Task: estimate the optB88-vdW result for orthorhombic ordered Hf0.5Ti0.5Ge [Pmma, #51] (under biaxial strain of +1.5% in the (001) plane).
Answer: volume 17.7 Å³ per atom

Task: estimate the LDA result for a 2D slab of tin disulfide (SnS2).
Answer: theoretical band gap 1.50 eV